Calculated properties

We ran DFT-r2SCAN on GeNbS2 (P63/mmc) and found that its R at λ = 450 nm is 42 %, its R at λ = 550 nm is 41 %, its R at λ = 633 nm is 42 % and its R at λ = 650 nm is 40 %.
When NpY3Na3S8 (No. 166) is calculated with DFT-r2SCAN, the Np–S nearest-neighbor distance is 2.70 Å, the Y–S nearest-neighbor distance is 2.75 Å and the Na–S nearest-neighbor distance is 2.93 Å.